Simulation summary

Within LDA, Ir1 Nb5 Rh4 (P4/mmm) is found to have a calculated band gap of 0.00 eV.